Calculated properties

We ran SevenNet-0 (machine-learned potential) on NaCl-type ZrP and found that its arithmetic mean of the Voigt and Reuss shear moduli is 58.54 GPa, its E_VRH is 154.7 GPa, its c11 is 300.2 GPa, its c12 is 65.97 GPa, its c44 is 35.33 GPa and its Poisson's ratio (Voigt–Reuss–Hill average) is 0.321.
When Sb₂O₃ (space group Fdd2) (at the lattice parameters of Au₂O₃) is calculated with r2SCAN meta-GGA, the effective mass of electrons is 0.29 m0.
When FeNi₂TeO₆ (space group R3) ((0001) in-plane biaxial strain of -1%) is calculated with DFT (PBE) (remark: not the ground state; doubtful), the density of states N(E) averaged over approximately EF ± 0.2 eV is 0.284 states/eV per atom, the spin polarisation of the electronic states near the Fermi level is -92.94 %, the largest single-site spin moment (m_max) is 3.816 μB and the E(ε) − E(0) is 2.234 meV/atom.
When PtAgCu₂ (space group P2/m) ((001) in-plane biaxial strain of -1%) is calculated with EAM (force field), the average volume per atom is 13 Å^3/atom.
Experiment gives ScCl (R-3m) a = 3.473, c = 26.71 Å (single crystal, X-ray diffraction). We ran r2SCAN+D3(BJ) on ScCl (space group R3̄m) and found that its volumetric mass density is 2.878 g/cm^3, its average nearest-neighbor distance is 2.572 Å, its cell length a is 3.500 Å, its c-axis lattice parameter is 26.23 Å and its ⟨dNN⟩ (Sc site, 3-fold coordination) is 2.572 Å.
When Ta₂NbCN₂ (space group Imm2) is calculated with PET-OMat-S (machine-learned potential), the average volume per atom is 12 Å^3/atom.
When Mo2ReS6 (space group P3m1) (+3% biaxial strain in the (0001) plane) is calculated with PBE+D3(BJ), the cell length a is 3.253 Å, the c-axis lattice parameter is 17.48 Å, the volumetric mass density is 5.912 g/cm^3, the average nearest-neighbor distance is 2.409 Å, the shortest Re–neighbor distance in the first coordination shell is 2.386 Å and the d_max from Re to its first coordination shell is 2.388 Å.
When TaPtS4 (space group P2/m) is calculated with r2SCAN+rVV10, the density of states N(E) averaged over approximately EF ± 0.2 eV is 0.549 states/eV per atom.
We ran BKS (force field) on β-tridymite SiO₂ (space group P6₃/mmc) (under +4.5% shear between [11̄00] and [112̄0]) and found that its E(ε) − E(0) is 5.474 meV/atom and its τ is 2.308 GPa.
We ran PBE+D3(BJ) on ScSb₃STe₅ (space group R3m) (remark: doubtful: the gap is so narrow that the bands may be inverted) and found that its orientationally averaged effective hole mass (harmonic average) is 0.085 m0.
When TiSi₂ (space group Fm3̄m) is calculated with LDA+SOC, the Fermi-level density of states is 1.216 states/eV per atom and the mean Fermi velocity ⟨vF⟩ is 3.176 10⁵ m/s.
When TeSe (space group Imma) is calculated with PET-MAD-S 1.6 (machine-learned potential), the relative energy E_rel (reference: P4/mmm ordering) is 5.046 meV/atom.
When MgCo2Zn7O10 (space group P3m1) is calculated with r2SCAN meta-GGA, the net magnetization is 0.3 Bohr magnetons per atom.
We ran DFT (PBE) on Zr₂Al₃C₄ (space group P6₃/mmc) ((112̄0) in-plane biaxial strain of -2%) and found that its density of states N(E) averaged over approximately EF ± 0.4 eV is 0.112 states/eV per atom, its E(ε) − E(0) is 12.84 meV/atom and its average in-plane stress (σxx + σyy)/2 (tensile > 0) is -8.669 GPa.
We ran SevenNet-0 (machine-learned potential) on Cu2InAlO4 (space group P-3m1) and found that its arithmetic mean of the Voigt and Reuss shear moduli is 37.47 GPa, its E_VRH is 103.1 GPa, its c11 is 164.8 GPa, its c12 is 84.63 GPa, its c13 is 107.3 GPa and its c33 is 451.1 GPa.
When Mg6MnO8 (space group Fm-3m) is calculated with MACE-MPA-0 (machine-learned potential), the vL (polycrystal) is 8.509 km/s, the S-wave velocity of the polycrystalline material is 5.083 km/s and the Debye temperature from elastic constants is 770.8 K.